Relaxed structures from a DFT study of a Ga vacancy near the interface of pseudomorphic Al0.25Ga0.75N on GaN(0001)

They can include metastable forms and reference structures, such as a clean host or a free molecule. Learned potentials proposed many of the starting structures, and made any amorphous part.

A periodic cell (Al20Ga139N160, charge +4, net moment 1 μB), relaxed in r2SCAN:
319
Lattice="12.7344 0 0 0 11.0283 0 0 0 25.7721" pbc="T T T"
N 3.181 1.828 0.677
N 6.366 1.831 0.721
N 9.549 1.83 0.676
N 12.731 1.83 0.722
N 1.587 4.585 0.723
N 4.776 4.585 0.72
N 7.956 4.588 0.716
N 11.14 4.587 0.716
N 3.181 7.344 0.722
N 6.368 7.341 0.67
N 9.546 7.343 0.714
N 12.728 7.341 0.67
N 1.59 10.098 0.721
N 4.773 10.098 0.722
N 7.96 10.096 0.717
N 11.135 10.096 0.716
Ga 1.595 0.913 1.355
Ga 4.768 0.914 1.355
Ga 7.963 0.912 1.353
Ga 11.134 0.912 1.353
Ga 3.181 3.661 1.355
Ga 6.366 3.668 1.365
Ga 9.549 3.662 1.353
Ga 12.73 3.667 1.365
Ga 1.582 6.428 1.354
Ga 4.779 6.428 1.353
Ga 7.951 6.427 1.357
Ga 11.144 6.427 1.354
Ga 3.181 9.182 1.366
Ga 6.366 9.174 1.354
Ga 9.548 9.179 1.367
Ga 12.73 9.174 1.352
N 1.592 0.918 3.303
N 4.773 0.918 3.302
N 7.96 0.916 3.302
N 11.139 0.916 3.303
N 3.183 3.672 3.302
N 6.368 3.674 3.31
N 9.549 3.672 3.303
N 12.731 3.674 3.31
N 1.587 6.432 3.303
N 4.777 6.432 3.302
N 7.957 6.432 3.305
N 11.141 6.431 3.303
N 3.182 9.188 3.31
N 6.367 9.184 3.304
N 9.549 9.185 3.312
N 12.732 9.184 3.302
Ga 3.183 1.836 3.94
Ga 6.367 1.835 3.936
Ga 9.55 1.835 3.939
Ga 12.733 1.835 3.936
Ga 1.592 4.593 3.936
Ga 4.774 4.593 3.936
Ga 7.959 4.594 3.94
Ga 11.141 4.594 3.939
Ga 3.183 7.349 3.936
Ga 6.366 7.35 3.943
Ga 9.55 7.348 3.942
Ga 12.732 7.35 3.941
Ga 1.589 10.108 3.935
Ga 4.775 10.108 3.936
Ga 7.958 10.107 3.94
Ga 11.142 10.107 3.939
N 0 1.841 5.894
N 3.185 1.842 5.896
N 6.368 1.842 5.894
N 9.551 1.842 5.896
N 1.593 4.598 5.893
N 4.776 4.598 5.893
N 7.96 4.601 5.9
N 11.143 4.6 5.899
N 3.184 7.355 5.893
N 6.368 7.355 5.902
N 9.551 7.355 5.903
N 12.732 7.354 5.9
N 1.591 10.113 5.892
N 4.776 10.114 5.893
N 7.96 10.114 5.9
N 11.142 10.113 5.899
Ga 1.593 0.923 6.517
Ga 4.776 0.925 6.518
Ga 7.958 0.927 6.519
Ga 11.143 0.925 6.518
Ga 0.003 3.679 6.517
Ga 3.185 3.68 6.518
Ga 6.366 3.68 6.517
Ga 9.551 3.679 6.518
Ga 1.594 6.435 6.515
Ga 4.773 6.435 6.517
Ga 7.959 6.437 6.524
Ga 11.143 6.436 6.524
Ga 0.002 9.196 6.515
Ga 3.184 9.194 6.514
Ga 6.365 9.197 6.516
Ga 9.551 9.195 6.522
N 1.595 0.928 8.481
N 4.779 0.933 8.483
N 7.959 0.935 8.487
N 11.143 0.932 8.485
N 0.004 3.685 8.486
N 3.187 3.686 8.483
N 6.368 3.686 8.485
N 9.552 3.684 8.486
N 1.594 6.441 8.48
N 4.774 6.439 8.483
N 7.961 6.443 8.502
N 11.142 6.441 8.502
N 0.003 9.201 8.482
N 3.185 9.2 8.481
N 6.365 9.203 8.483
N 9.552 9.2 8.501
Ga 0.007 1.845 9.098
Ga 3.186 1.849 9.098
Ga 9.553 1.849 9.102
Ga 6.365 1.852 9.106
Ga 1.599 4.605 9.098
Ga 4.777 4.603 9.103
Ga 7.96 4.596 9.093
Ga 11.145 4.594 9.094
Ga 0.011 7.365 9.087
Ga 3.184 7.363 9.094
Ga 6.357 7.367 9.085
Ga 9.552 7.362 9.1
Ga 1.596 10.122 9.097
Ga 4.772 10.126 9.095
Ga 7.952 10.129 9.088
Ga 11.154 10.126 9.091
N 0.009 1.847 11.07
N 3.187 1.854 11.066
N 6.368 1.863 11.086
N 9.554 1.86 11.08
N 1.602 4.611 11.071
N 4.784 4.607 11.081
N 7.964 4.603 11.077
N 11.145 4.594 11.078
N 0.013 7.37 11.063
N 3.183 7.368 11.066
N 6.354 7.376 11.064
N 9.553 7.367 11.133
N 1.593 10.124 11.068
N 4.775 10.134 11.066
N 7.951 10.141 11.067
N 11.157 10.135 11.071
Ga 7.917 6.432 11.623
Ga 11.187 6.425 11.629
Ga 9.552 9.255 11.623
Ga 1.603 0.931 11.685
Ga 4.774 0.941 11.691
Ga 11.151 0.947 11.685
Ga 7.957 0.95 11.689
Ga 0.019 3.68 11.672
Ga 3.19 3.685 11.69
Ga 6.371 3.696 11.702
Ga 9.549 3.689 11.698
Ga 1.603 6.444 11.685
Ga 4.762 6.445 11.676
Ga 0.012 9.207 11.682
Ga 3.186 9.208 11.673
Ga 6.357 9.219 11.668
N 0.013 3.686 13.639
N 3.189 9.208 13.638
N 6.366 9.191 13.645
N 1.633 0.948 13.661
N 4.757 0.968 13.67
N 7.991 0.964 13.67
N 11.113 0.96 13.668
N 3.197 3.658 13.669
N 6.405 3.728 13.699
N 9.54 3.677 13.709
N 1.561 6.465 13.665
N 4.801 6.465 13.651
N 7.914 6.481 13.677
N 11.185 6.452 13.674
N 0.001 9.169 13.665
N 9.551 9.234 13.651
Ga 9.556 7.372 13.818
Ga 0.019 1.844 14.25
Al 9.551 1.854 14.249
Ga 11.163 4.584 14.245
Al 0.015 7.374 14.236
Ga 3.184 7.372 14.249
Al 6.343 7.394 14.193
Ga 7.936 10.145 14.238
Ga 11.167 10.138 14.242
Al 3.189 1.856 14.254
Ga 6.37 1.871 14.268
Ga 1.607 4.608 14.258
Ga 4.776 4.618 14.272
Ga 7.982 4.664 14.299
Ga 1.602 10.125 14.261
Ga 4.77 10.141 14.256
N 12.73 7.364 16.147
N 6.16 7.491 16.077
N 3.186 1.849 16.158
N 9.55 1.841 16.161
N 0.025 1.859 16.22
N 6.376 1.936 16.241
N 11.207 4.532 16.224
N 1.572 4.584 16.231
N 4.814 4.594 16.246
N 3.18 7.403 16.223
N 1.62 10.087 16.23
N 4.74 10.126 16.229
N 7.961 10.134 16.216
N 11.126 10.102 16.217
N 7.971 4.748 16.444
Ga 1.621 0.91 16.841
Ga 4.764 0.952 16.838
Ga 11.183 0.957 16.841
Al 0.067 3.626 16.837
Ga 3.187 3.666 16.846
Ga 1.637 6.428 16.838
Ga 4.745 6.424 16.844
Al 3.185 9.203 16.829
Ga 6.349 9.24 16.845
Ga 7.93 0.99 16.854
Ga 9.656 3.599 16.898
Al 6.316 3.696 16.908
Ga 11.464 6.241 16.938
Ga 0.018 9.194 16.854
Al 9.537 9.585 16.931
N 8.354 5.944 17.065
N 8.214 6.078 18.328
N 0.004 3.652 18.721
N 3.181 9.173 18.722
N 9.535 9.162 18.698
N 1.627 0.923 18.793
N 4.732 0.93 18.791
N 7.989 0.911 18.799
N 11.117 0.898 18.787
N 3.179 3.629 18.797
N 6.328 3.627 18.765
N 9.589 3.564 18.81
N 1.55 6.432 18.785
N 4.784 6.423 18.789
N 11.207 6.416 18.789
N 0.003 9.131 18.794
N 6.361 9.155 18.785
Ga 9.614 7.35 19.34
Ga 0.013 1.819 19.429
Al 3.173 1.831 19.42
Ga 6.342 1.794 19.448
Al 9.565 1.768 19.437
Ga 7.945 4.395 19.43
Ga 1.587 4.57 19.429
Al 0.033 7.353 19.438
Ga 3.133 7.355 19.428
Ga 1.601 10.102 19.424
Ga 4.721 10.132 19.426
Ga 11.177 10.089 19.442
Ga 11.172 4.527 19.46
Ga 4.754 4.563 19.453
Al 6.092 7.485 19.488
Ga 7.937 10.098 19.451
N 3.18 1.82 21.296
N 9.549 1.81 21.301
N 7.923 4.555 21.332
N 6.366 7.33 21.275
N 12.728 7.334 21.297
N 9.524 7.354 21.266
N 6.365 1.851 21.376
N 12.728 1.854 21.365
N 1.553 4.558 21.366
N 4.8 4.558 21.378
N 11.173 4.554 21.373
N 3.179 7.372 21.362
N 1.62 10.072 21.362
N 4.74 10.07 21.361
N 7.987 10.069 21.365
N 11.102 10.062 21.36
Ga 1.597 0.905 21.996
Ga 4.757 0.908 22.005
Ga 7.964 0.908 22.009
Ga 11.136 0.901 22.003
Ga 3.171 3.643 22.003
Ga 9.554 3.638 22
Al 0.004 3.651 22
Al 6.354 3.652 21.995
Ga 1.578 6.413 22.003
Ga 4.757 6.404 22.012
Ga 7.95 6.408 21.972
Ga 11.145 6.416 21.98
Ga 0.003 9.165 22.001
Al 3.175 9.174 21.995
Ga 6.362 9.183 22.01
Al 9.543 9.163 21.972
N 9.546 9.162 23.847
N 1.623 0.924 23.933
N 4.737 0.923 23.937
N 7.992 0.919 23.937
N 11.104 0.92 23.934
N 3.179 3.622 23.937
N 9.544 3.62 23.928
N 6.367 3.662 23.866
N 12.73 3.66 23.873
N 1.552 6.438 23.934
N 4.807 6.44 23.934
N 7.92 6.437 23.902
N 11.165 6.441 23.913
N 6.364 9.133 23.931
N 12.73 9.136 23.931
N 3.18 9.176 23.87
Al 3.179 1.823 24.564
Ga 6.364 1.827 24.557
Al 9.549 1.821 24.564
Ga 12.732 1.827 24.558
Ga 1.583 4.577 24.559
Ga 4.777 4.575 24.557
Ga 7.951 4.578 24.553
Ga 11.144 4.579 24.551
Ga 3.177 7.346 24.559
Al 6.365 7.336 24.558
Ga 9.544 7.34 24.552
Al 12.728 7.338 24.556
Ga 1.593 10.094 24.556
Ga 4.764 10.093 24.559
Ga 7.965 10.087 24.554
Ga 11.132 10.087 24.551

A periodic cell (Al20Ga139N160, charge +3), relaxed in r2SCAN:
319
Lattice="12.7344 0 0 0 11.0283 0 0 0 25.7721" pbc="T T T"
N 3.176 1.839 0.675
N 6.361 1.842 0.719
N 9.543 1.841 0.672
N 12.725 1.841 0.719
N 1.581 4.596 0.719
N 4.77 4.596 0.715
N 7.95 4.599 0.711
N 11.135 4.598 0.712
N 3.176 7.354 0.716
N 6.362 7.352 0.663
N 9.54 7.354 0.709
N 12.722 7.352 0.668
N 1.583 10.109 0.72
N 4.768 10.109 0.717
N 7.954 10.108 0.709
N 11.13 10.108 0.712
Ga 7.957 0.922 1.349
Ga 11.129 0.922 1.349
Ga 9.543 3.673 1.349
Ga 1.577 6.438 1.349
Ga 4.774 6.438 1.348
Ga 11.138 6.438 1.35
Ga 6.361 9.184 1.347
Ga 12.724 9.184 1.349
Ga 1.589 0.923 1.352
Ga 4.762 0.923 1.351
Ga 3.176 3.671 1.35
Ga 6.36 3.679 1.36
Ga 12.726 3.678 1.361
Ga 7.945 6.438 1.351
Ga 3.176 9.191 1.361
Ga 9.542 9.19 1.36
N 1.592 0.919 3.301
N 4.772 0.919 3.3
N 7.958 0.917 3.299
N 11.138 0.918 3.299
N 3.182 3.674 3.299
N 6.366 3.676 3.306
N 9.548 3.674 3.299
N 12.731 3.676 3.307
N 1.587 6.435 3.299
N 4.776 6.435 3.298
N 7.955 6.434 3.3
N 11.14 6.435 3.3
N 3.182 9.19 3.306
N 6.366 9.187 3.298
N 9.548 9.188 3.306
N 12.731 9.187 3.3
Ga 3.183 1.838 3.94
Ga 6.365 1.836 3.936
Ga 9.549 1.836 3.937
Ga 12.733 1.836 3.935
Ga 1.592 4.595 3.936
Ga 4.773 4.596 3.936
Ga 7.958 4.595 3.938
Ga 11.14 4.596 3.937
Ga 3.182 7.351 3.936
Ga 6.366 7.352 3.942
Ga 9.549 7.351 3.94
Ga 12.733 7.351 3.941
Ga 1.59 10.108 3.936
Ga 4.775 10.108 3.936
Ga 7.957 10.108 3.938
Ga 11.141 10.108 3.937
N 0.004 1.835 5.891
N 3.188 1.836 5.895
N 6.37 1.835 5.892
N 9.554 1.835 5.892
N 1.598 4.593 5.892
N 4.779 4.594 5.891
N 7.962 4.594 5.895
N 11.147 4.594 5.895
N 0.004 7.348 5.899
N 3.189 7.35 5.892
N 6.372 7.35 5.898
N 9.555 7.35 5.899
N 1.597 10.106 5.893
N 4.78 10.106 5.893
N 7.963 10.105 5.896
N 11.145 10.105 5.896
Ga 1.597 0.916 6.52
Ga 4.779 0.915 6.523
Ga 7.962 0.917 6.52
Ga 11.147 0.917 6.518
Ga 0.007 3.673 6.518
Ga 3.19 3.674 6.522
Ga 6.368 3.673 6.52
Ga 9.555 3.672 6.517
Ga 1.6 6.43 6.521
Ga 4.779 6.43 6.522
Ga 7.963 6.431 6.526
Ga 11.147 6.431 6.525
Ga 0.006 9.189 6.519
Ga 3.189 9.186 6.524
Ga 6.37 9.188 6.523
Ga 9.554 9.188 6.527
N 1.603 0.914 8.481
N 4.784 0.911 8.484
N 7.966 0.914 8.483
N 11.153 0.915 8.48
N 0.014 3.671 8.481
N 3.196 3.674 8.484
N 6.372 3.672 8.483
N 9.56 3.669 8.478
N 1.608 6.429 8.485
N 4.786 6.429 8.483
N 7.97 6.43 8.496
N 11.152 6.43 8.497
N 0.012 9.187 8.483
N 3.196 9.183 8.491
N 6.375 9.186 8.486
N 9.557 9.185 8.502
Ga 0.013 1.831 9.101
Ga 3.195 1.835 9.104
Ga 6.373 1.833 9.105
Ga 9.559 1.831 9.1
Ga 1.607 4.591 9.106
Ga 4.784 4.595 9.114
Ga 7.968 4.581 9.096
Ga 11.154 4.581 9.093
Ga 3.2 7.345 9.115
Ga 9.56 7.346 9.11
Ga 0.022 7.351 9.095
Ga 6.37 7.35 9.102
Ga 1.605 10.107 9.104
Ga 4.786 10.105 9.114
Ga 7.958 10.11 9.106
Ga 11.159 10.11 9.098
N 0.017 1.826 11.068
N 3.2 1.835 11.068
N 6.376 1.83 11.07
N 9.563 1.828 11.063
N 1.613 4.592 11.074
N 4.788 4.603 11.084
N 7.973 4.575 11.062
N 11.16 4.576 11.064
N 0.033 7.35 11.067
N 3.213 7.342 11.09
N 6.378 7.35 11.074
N 9.567 7.341 11.126
N 1.608 10.104 11.072
N 4.797 10.1 11.087
N 7.957 10.109 11.086
N 11.165 10.109 11.073
Ga 11.201 6.404 11.634
Ga 9.563 9.223 11.641
Ga 1.613 0.914 11.691
Ga 4.786 0.915 11.698
Ga 7.967 0.929 11.695
Ga 11.157 0.924 11.69
Ga 0.027 3.662 11.677
Ga 3.203 3.67 11.699
Ga 6.374 3.666 11.69
Ga 9.563 3.661 11.691
Ga 1.623 6.424 11.699
Ga 4.802 6.432 11.728
Ga 7.937 6.395 11.653
Ga 0.023 9.188 11.69
Ga 3.198 9.185 11.69
Ga 6.376 9.175 11.718
N 0.026 3.668 13.637
N 6.378 3.674 13.634
N 3.199 9.181 13.65
N 1.64 0.928 13.662
N 4.757 0.926 13.669
N 8 0.939 13.67
N 11.127 0.927 13.664
N 3.206 3.641 13.672
N 9.576 3.628 13.652
N 1.594 6.448 13.677
N 7.951 6.416 13.671
N 11.214 6.43 13.669
N 4.873 6.464 13.735
N 0.015 9.148 13.668
N 6.39 9.126 13.72
N 9.561 9.196 13.666
Ga 9.572 7.325 13.844
Ga 11.16 4.556 14.242
Al 0.039 7.354 14.242
Ga 0.023 1.827 14.253
Al 3.197 1.835 14.256
Ga 6.368 1.846 14.271
Al 9.567 1.833 14.258
Ga 1.616 4.587 14.268
Ga 4.8 4.587 14.281
Ga 7.979 4.551 14.336
Al 6.454 7.332 14.318
Ga 3.222 7.351 14.278
Ga 1.612 10.107 14.269
Ga 4.781 10.106 14.267
Ga 7.954 10.13 14.261
Ga 11.175 10.112 14.254
N 3.178 1.838 16.158
N 9.581 1.817 16.162
N 0.025 1.854 16.221
N 6.328 1.869 16.237
N 7.932 4.454 16.209
N 11.196 4.532 16.215
N 1.571 4.576 16.238
N 4.815 4.584 16.248
N 0.022 7.358 16.151
N 3.239 7.388 16.248
N 1.624 10.077 16.237
N 4.732 10.084 16.235
N 7.958 10.146 16.233
N 11.126 10.08 16.224
N 6.551 7.328 16.372
Ga 1.613 0.908 16.843
Ga 4.748 0.934 16.839
Ga 7.942 1.021 16.831
Ga 11.171 0.963 16.837
Al 0.043 3.628 16.831
Ga 3.195 3.662 16.844
Al 6.392 3.691 16.809
Ga 9.511 3.684 16.809
Ga 1.66 6.422 16.843
Al 3.18 9.187 16.849
Ga 11.468 6.233 16.918
Ga 4.786 6.394 16.903
Ga 0.015 9.19 16.857
Ga 6.344 9.313 16.898
Al 9.528 9.572 16.939
N 7.767 7.056 17.055
N 7.746 6.894 18.325
N 6.331 3.685 18.722
N 12.719 3.684 18.72
N 3.157 9.197 18.736
N 9.539 9.246 18.727
N 1.612 0.944 18.797
N 11.116 0.938 18.79
N 4.707 0.959 18.795
N 7.979 0.964 18.794
N 3.166 3.648 18.799
N 9.56 3.628 18.785
N 1.522 6.456 18.789
N 4.739 6.452 18.828
N 11.141 6.456 18.761
N 6.313 9.239 18.818
N 12.719 9.157 18.799
Ga 9.549 7.413 19.321
Ga 6.322 1.822 19.421
Al 9.564 1.81 19.412
Ga 0.003 1.851 19.424
Al 3.156 1.856 19.42
Ga 1.573 4.595 19.42
Ga 4.745 4.592 19.44
Ga 11.141 4.565 19.435
Ga 3.123 7.376 19.437
Al 12.731 7.377 19.425
Al 6.198 7.453 19.394
Ga 1.583 10.122 19.425
Ga 11.165 10.132 19.443
Ga 4.699 10.154 19.442
Ga 7.936 4.292 19.469
Ga 7.919 10.154 19.451
N 6.353 7.359 21.245
N 3.165 1.845 21.299
N 9.538 1.844 21.289
N 7.909 4.582 21.337
N 9.507 7.387 21.26
N 12.707 7.356 21.29
N 6.351 1.883 21.362
N 12.718 1.883 21.365
N 1.541 4.583 21.363
N 4.788 4.581 21.373
N 11.161 4.584 21.36
N 3.157 7.399 21.374
N 1.603 10.096 21.368
N 4.717 10.1 21.377
N 7.972 10.104 21.369
N 11.092 10.093 21.367
Ga 1.583 0.929 21.993
Ga 4.744 0.934 21.999
Ga 7.951 0.938 21.996
Ga 11.125 0.929 21.995
Ga 3.159 3.671 21.995
Al 6.329 3.676 21.996
Ga 9.556 3.664 21.999
Al 12.726 3.68 21.989
Ga 1.562 6.438 21.995
Ga 4.756 6.441 21.983
Ga 11.122 6.445 21.967
Ga 7.925 6.453 21.957
Al 3.158 9.198 21.997
Ga 6.343 9.195 21.986
Al 9.529 9.194 21.964
Ga 12.721 9.187 21.995
N 9.536 9.182 23.843
N 1.613 0.943 23.934
N 4.729 0.945 23.936
N 7.982 0.942 23.931
N 11.093 0.941 23.931
N 3.169 3.641 23.934
N 9.536 3.64 23.926
N 6.357 3.681 23.866
N 12.719 3.68 23.867
N 1.539 6.456 23.932
N 4.798 6.46 23.92
N 7.91 6.456 23.894
N 11.153 6.461 23.906
N 3.168 9.195 23.874
N 6.353 9.15 23.92
N 12.72 9.152 23.93
Ga 4.765 4.598 24.547
Ga 7.941 4.599 24.545
Ga 11.136 4.6 24.545
Ga 3.168 7.362 24.548
Al 6.354 7.355 24.547
Ga 9.533 7.359 24.542
Ga 4.757 10.11 24.549
Ga 7.952 10.105 24.54
Ga 11.122 10.105 24.543
Al 3.17 1.842 24.559
Ga 6.355 1.845 24.553
Al 9.539 1.839 24.558
Ga 12.722 1.846 24.551
Ga 1.573 4.596 24.552
Al 12.717 7.355 24.551
Ga 1.582 10.112 24.553

A periodic cell (Al20Ga139N160, charge +2, net moment 1 μB), relaxed in r2SCAN:
319
Lattice="12.7344 0 0 0 11.0283 0 0 0 25.7721" pbc="T T T"
N 0.001 1.828 0.719
N 3.186 1.826 0.669
N 6.369 1.829 0.713
N 9.552 1.826 0.672
N 1.592 4.583 0.717
N 4.78 4.585 0.707
N 7.959 4.585 0.712
N 11.145 4.584 0.715
N 0 7.34 0.667
N 3.188 7.342 0.706
N 6.371 7.34 0.66
N 9.551 7.342 0.711
N 1.595 10.096 0.715
N 4.779 10.094 0.706
N 7.962 10.093 0.705
N 11.14 10.095 0.714
Ga 1.599 0.911 1.344
Ga 4.772 0.909 1.339
Ga 7.964 0.908 1.34
Ga 11.138 0.909 1.345
Ga 3.187 3.66 1.34
Ga 9.552 3.66 1.344
Ga 1.59 6.427 1.34
Ga 4.783 6.426 1.339
Ga 7.954 6.426 1.343
Ga 11.149 6.426 1.344
Ga 0.001 9.173 1.342
Ga 3.188 9.178 1.349
Ga 6.369 9.171 1.34
Ga 0.001 3.666 1.356
Ga 6.368 3.666 1.351
Ga 9.55 9.178 1.355
N 1.593 0.918 3.297
N 4.774 0.917 3.293
N 7.96 0.915 3.294
N 11.14 0.916 3.299
N 3.184 3.671 3.294
N 6.367 3.674 3.301
N 9.55 3.672 3.298
N 12.733 3.674 3.306
N 1.589 6.432 3.295
N 4.778 6.432 3.293
N 7.957 6.432 3.297
N 11.143 6.432 3.298
N 3.184 9.187 3.299
N 6.368 9.184 3.295
N 9.55 9.186 3.305
N 12.733 9.185 3.297
Ga 0 1.835 3.933
Ga 3.184 1.836 3.934
Ga 6.367 1.835 3.929
Ga 9.549 1.835 3.935
Ga 1.593 4.593 3.93
Ga 4.774 4.593 3.93
Ga 7.959 4.594 3.933
Ga 11.141 4.594 3.934
Ga -0.001 7.35 3.936
Ga 3.184 7.35 3.929
Ga 6.367 7.35 3.936
Ga 9.55 7.349 3.935
Ga 1.591 10.107 3.929
Ga 4.776 10.108 3.929
Ga 7.957 10.108 3.934
Ga 11.142 10.107 3.934
N 3.182 1.844 5.89
N 6.365 1.844 5.887
N 9.548 1.844 5.892
N 12.732 1.843 5.891
N 1.591 4.6 5.889
N 4.773 4.6 5.887
N 7.957 4.602 5.892
N 11.14 4.602 5.895
N 3.182 7.357 5.886
N 6.365 7.357 5.894
N 9.548 7.358 5.896
N 12.73 7.357 5.895
N 1.59 10.115 5.887
N 4.773 10.117 5.887
N 7.958 10.117 5.894
N 11.139 10.115 5.894
Ga 1.591 0.925 6.519
Ga 4.774 0.927 6.52
Ga 7.955 0.929 6.521
Ga 11.14 0.928 6.52
Ga 0 3.682 6.52
Ga 3.183 3.683 6.52
Ga 6.363 3.682 6.518
Ga 9.548 3.682 6.519
Ga 1.591 6.438 6.517
Ga 4.771 6.437 6.518
Ga 7.956 6.439 6.523
Ga 11.139 6.439 6.525
Ga -0.001 9.198 6.517
Ga 3.182 9.197 6.517
Ga 6.362 9.199 6.517
Ga 9.548 9.197 6.523
N 1.589 0.933 8.479
N 4.774 0.937 8.481
N 7.953 0.94 8.486
N 11.137 0.937 8.484
N 3.182 3.691 8.481
N 6.363 3.691 8.481
N 9.545 3.689 8.483
N 12.732 3.69 8.485
N 1.588 6.446 8.477
N 4.768 6.444 8.478
N 7.955 6.448 8.492
N 11.135 6.446 8.497
N 3.18 9.204 8.479
N 6.36 9.208 8.477
N 9.546 9.204 8.496
N 12.731 9.205 8.48
Ga 0 1.85 9.107
Ga 3.181 1.854 9.107
Ga 6.36 1.858 9.117
Ga 9.546 1.856 9.113
Ga 1.593 4.61 9.108
Ga 4.772 4.608 9.114
Ga 7.953 4.604 9.104
Ga 11.137 4.6 9.105
Ga 0.003 7.369 9.097
Ga 3.179 7.367 9.105
Ga 6.353 7.371 9.095
Ga 9.543 7.366 9.11
Ga 1.591 10.125 9.106
Ga 4.769 10.13 9.106
Ga 7.946 10.133 9.099
Ga 11.146 10.13 9.101
N -0.001 1.853 11.073
N 3.179 1.86 11.067
N 6.361 1.873 11.088
N 9.544 1.87 11.083
N 1.592 4.617 11.073
N 4.776 4.613 11.081
N 7.954 4.613 11.074
N 11.132 4.601 11.082
N 0.001 7.375 11.065
N 3.174 7.373 11.066
N 6.346 7.382 11.056
N 9.54 7.373 11.12
N 1.585 10.129 11.07
N 4.769 10.14 11.067
N 7.943 10.147 11.067
N 11.147 10.142 11.073
Ga 11.169 6.434 11.647
Ga 9.541 9.256 11.639
Ga 1.595 0.938 11.7
Ga 4.768 0.946 11.708
Ga 7.948 0.956 11.707
Ga 11.139 0.955 11.701
Ga 0.007 3.689 11.687
Ga 3.183 3.693 11.705
Ga 6.366 3.708 11.725
Ga 9.532 3.702 11.724
Ga 7.903 6.441 11.656
Ga 1.593 6.453 11.702
Ga 4.759 6.454 11.703
Ga 0.002 9.213 11.697
Ga 3.181 9.212 11.69
Ga 6.35 9.218 11.695
N 12.731 3.695 13.645
N 3.18 9.216 13.642
N 6.359 9.198 13.647
N 1.622 0.956 13.667
N 4.749 0.979 13.674
N 7.981 0.976 13.675
N 11.099 0.97 13.675
N 3.183 3.666 13.671
N 6.399 3.744 13.707
N 9.518 3.693 13.721
N 1.541 6.474 13.67
N 4.789 6.472 13.651
N 7.893 6.494 13.67
N 11.164 6.461 13.676
N 9.54 9.24 13.653
N 12.721 9.175 13.671
Ga 9.528 7.377 13.858
Ga 0.007 1.853 14.268
Al 3.181 1.865 14.271
Ga 6.361 1.889 14.291
Al 9.535 1.87 14.275
Ga 1.594 4.617 14.276
Ga 4.766 4.633 14.293
Ga 11.144 4.591 14.271
Ga 3.179 7.377 14.278
Al 6.32 7.408 14.311
Al 12.728 7.379 14.258
Ga 1.594 10.129 14.277
Ga 4.768 10.144 14.287
Ga 11.151 10.146 14.262
Ga 7.92 10.152 14.261
Ga 7.961 4.699 14.369
N 6.222 7.451 16.118
N 0.01 1.867 16.231
N 3.173 1.864 16.167
N 9.54 1.862 16.177
N 11.189 4.537 16.236
N 1.552 4.59 16.239
N 4.792 4.605 16.248
N 3.132 7.409 16.23
N 12.674 7.363 16.163
N 1.601 10.094 16.237
N 7.951 10.149 16.22
N 11.105 10.108 16.229
N 4.723 10.157 16.239
N 6.373 1.967 16.253
N 7.978 4.778 16.499
Ga 1.613 0.918 16.848
Ga 4.762 0.962 16.849
Al 0.043 3.64 16.849
Ga 4.787 6.479 16.813
Al 3.182 9.207 16.829
Ga 6.329 9.167 16.818
Ga 7.919 0.995 16.86
Ga 11.157 0.972 16.852
Ga 3.183 3.686 16.852
Ga 9.591 3.653 16.909
Al 6.327 3.754 16.914
Ga 1.608 6.438 16.852
Ga -0.001 9.195 16.862
Al 9.511 9.569 16.943
Ga 11.365 6.259 16.952
N 8.367 6.047 17.126
N 8.004 6.247 18.527
N 0.002 3.652 18.733
N 9.542 9.148 18.711
N 3.183 9.174 18.721
N 1.626 0.921 18.801
N 4.741 0.919 18.803
N 7.992 0.912 18.806
N 11.113 0.899 18.799
N 3.177 3.621 18.804
N 6.346 3.639 18.776
N 9.581 3.578 18.834
N 1.553 6.435 18.8
N 4.792 6.42 18.777
N 11.195 6.416 18.815
N 0.002 9.131 18.802
N 6.375 9.125 18.776
Al 6.363 7.303 19.274
Ga 0.012 1.817 19.427
Al 3.185 1.821 19.416
Ga 6.349 1.808 19.436
Al 9.559 1.784 19.437
Ga 7.957 4.47 19.433
Ga 1.591 4.573 19.424
Ga 4.761 4.578 19.427
Al 0.028 7.347 19.437
Ga 3.19 7.346 19.405
Ga 9.552 7.302 19.352
Ga 1.612 10.092 19.416
Ga 4.768 10.08 19.401
Ga 7.926 10.083 19.428
Ga 11.163 10.079 19.437
Ga 11.163 4.53 19.461
N 6.409 7.3 21.187
N 3.188 1.814 21.299
N 9.555 1.804 21.309
N 0.004 7.331 21.304
N 9.543 7.354 21.297
N 6.372 1.845 21.376
N 0.001 1.852 21.37
N 7.934 4.544 21.358
N 1.56 4.554 21.369
N 4.809 4.551 21.369
N 11.181 4.55 21.384
N 3.193 7.368 21.355
N 1.628 10.068 21.364
N 4.751 10.059 21.352
N 7.998 10.062 21.356
N 11.111 10.06 21.365
Ga 4.803 6.417 21.946
Ga 6.372 9.132 21.942
Ga 1.605 0.9 21.985
Ga 4.77 0.891 21.982
Ga 7.966 0.894 21.991
Ga 11.141 0.896 21.994
Ga 3.186 3.644 21.986
Al 6.363 3.648 21.981
Ga 9.557 3.634 21.995
Al 0.011 3.651 21.994
Ga 1.598 6.413 21.984
Ga 7.956 6.405 21.964
Ga 11.151 6.416 21.976
Ga 0.01 9.162 21.99
Al 3.19 9.167 21.973
Al 9.55 9.156 21.963
N 9.554 9.161 23.848
N 1.629 0.921 23.931
N 4.744 0.917 23.928
N 7.997 0.914 23.933
N 11.111 0.916 23.934
N 3.187 3.618 23.931
N 9.553 3.614 23.933
N 0.003 3.656 23.874
N 6.372 3.656 23.863
N 1.562 6.435 23.928
N 4.823 6.439 23.902
N 7.929 6.433 23.908
N 11.176 6.437 23.919
N 0.003 9.133 23.93
N 6.372 9.119 23.898
N 3.186 9.172 23.859
Ga 0.004 1.823 24.547
Al 3.188 1.819 24.548
Ga 6.369 1.822 24.539
Ga 1.593 4.575 24.544
Ga 4.784 4.58 24.53
Ga 7.956 4.574 24.539
Ga 11.15 4.575 24.542
Al 0.004 7.334 24.546
Ga 3.193 7.339 24.53
Al 6.372 7.332 24.538
Ga 9.552 7.336 24.539
Ga 1.602 10.089 24.541
Ga 4.778 10.083 24.529
Ga 7.963 10.079 24.529
Ga 11.138 10.084 24.54
Al 9.553 1.816 24.553
